Simulation summary

With DFT (r2SCAN), we obtain for YRuRhSi₂ in I4̄m2 an orbital-resolved DOS at EF for Y 4d (eV⁻¹ per Y atom) of 0.49, an orbital-resolved DOS at EF for Ru 4d (eV⁻¹ per Ru atom) of 0.37, an orbital-resolved DOS at EF for Rh 4d (eV⁻¹ per Rh atom) of 0.21 and an orbital-resolved DOS at EF for Si 3p (eV⁻¹ per Si atom) of 0.14.
Calculations on Li₂PaCoH₈ in P2/m with DFT (r2SCAN) yield an orbital-resolved DOS at EF for Pa 6d (eV⁻¹ per Pa atom) of 0.20, an orbital-resolved DOS at EF for Pa 5f (eV⁻¹ per Pa atom) of 1.44, an orbital-resolved DOS at EF for Co 3d (eV⁻¹ per Co atom) of 0.39 and an orbital-resolved DOS at EF for H 1s (eV⁻¹ per H atom) of 0.016.